DFT results

## Sb₂S₃ [#2], freestanding sheet, 2 layers
LDA results
hole mass (harmonic mean over directions): 1.275 m_e

## SrAu₂Al₂(100) slab [#139], 8.6 Å film
GGA-PBEsol results
density of states within about 0.2 eV of the Fermi level: 0.590 states/eV per atom

## ReTe₂, (001) surface slab, about 13 Å thick, with Se for the outermost Te
GGA-PBEsol results
density of states within about 0.2 eV of the Fermi level: 0.706 states/eV per atom

## Sr₆Ga₉Al₁₄Zn [#21]
GGA-PBEsol results
density of states within about 0.4 eV of the Fermi level: 0.263 states/eV per atom

## ordered Ta₁.₅Nb₀.₅V₃Si₃ [#38], Ti substituting for Ta (next to 5 Si, 2 Ta and 8 V), 1 in 6
HSE results
density of states within about 0.4 eV of the Fermi level: 0.422 states/eV per atom

## MoCo₃Si₄ [#146]
r2SCAN-L results
density of states within about 0.4 eV of the Fermi level: 0.738 states/eV per atom

## Y₂InSn₂(100) slab [#127], 7.7 Å film
HSE results
remark: doubtful: it includes the strain energy of another functional's geometry
surface energy: 0.8 J/m²

## Na2ZrF6 [P-31m]
r²SCAN results
lattice constant a: 5.459 Å
lattice constant c: 4.815 Å

## HfTa₂C₂ [#71]
r²SCAN results
lattice constant a: 3.212 Å
lattice constant b: 4.336 Å
lattice constant c: 9.825 Å
density: 13.70 g/cm³
mean distance to the nearest neighbour: 2.198 Å
shortest distance between two atoms: 2.174 Å

## Nb8RuAl3C4 [Imm2], neutral Nb vacancy (site 2 of 4), 32-atom cell
r²SCAN results
mean outward shift of the defect site's first shell of neighbours: 0.011 Å
largest shift of a host atom: 0.166 Å

## ZrRu₆P₄ [#187]
r²SCAN results
density of states within about 0.4 eV of the Fermi level: 0.355 states/eV per atom

## Ag₃Cu(100) slab [#129], 5.7 Å film
GGA-PBEsol results
surface energy: 1.3 J/m²